LaCu2Ga2 (I4/mmm) / r2SCAN / mean Bader effective charge QB of La: 1.53 e / mean Bader effective charge QB of Cu: -0.42 e / mean Bader effective charge QB of Ga: -0.34 e
Cs2CdZnF6 (Fm-3m) / r2SCAN / average volume per atom: 16.3 Å3/atom
Rb5UO6 (C2/m) / r2SCAN / electron occupation of the 2p subshell per oxygen atom: 4.8 / occupied O 2p band centre relative to the VBM: -1.47 eV
rock salt americium monosulfide / r2SCAN / optical absorption per unit volume of a small spherical particle in water between 400 and 700 nm: 20 μm²/μm³ / optical absorption per unit volume of a small spherical particle in water between 700 and 1350 nm: 9.1 μm²/μm³
LaCuZn (P-6m2) / r2SCAN / Im ε_inter at ħω = 3 eV: 7.7 / Im ε_inter at ħω = 5 eV: 5.9
2H-vanadium(IV) sulfide / r2SCAN+rVV10 / shear elastic modulus: 29.2 GPa / Young's modulus (Y): 73.2 GPa / Poisson ratio: 0.25 / crystallographic density Dx: 3.59 g/cm³ / bulk modulus −V(∂P/∂V): 36.0 GPa / elastic anisotropy (universal index): 6.0
Hf4Fe2In5 (P2/m) / r2SCAN / net magnetization: 0.16 μB per atom
Mg2IrSb (P6_3/mmc) / r2SCAN / shear elastic modulus: 42.9 GPa / Young's modulus (Y): 113 GPa / Poisson ratio: 0.32 / crystallographic density Dx: 7.92 g/cm³ / bulk modulus −V(∂P/∂V): 102 GPa / elastic anisotropy (universal index): 1.3
Ho3Cu3Sb4 (I-43d) / r2SCAN / ΔHf: -0.82 eV per atom
Mn2Co2IrPdAl2 (P-4m2) / r2SCAN (remark: metallic, and in good metals electrons carry most of the heat) / Pugh's ratio B/G: 1.93 / speed of longitudinal sound waves: 5.72 km s⁻¹ / shear wave velocity: 3.17 km s⁻¹ / average sound velocity: 3.53 km s⁻¹ / Debye temperature θD: 447 K / κL,min: 1.2 W m-1 K-1
Ba3Ca4Au4 (Immm) / r2SCAN / mean Ba Bader volume: 31.3 Å3 / mean Ca Bader volume: 18.6 Å3 / mean Au Bader volume: 49.0 Å3
K2Ti2Se5 (C2/c) / r2SCAN+rVV10 / K-site Vzz: 1.08 ×10²¹ V/m² / EFG asymmetry parameter η at the K site: 0.65 / absolute value of the nuclear quadrupole coupling constant of potassium: 1.58 MHz / K NQR frequency ν_NQR (highest line): 0.842 MHz / Ti-site Vzz: 1.99 ×10²¹ V/m² / EFG asymmetry parameter η at the Ti site: 0.42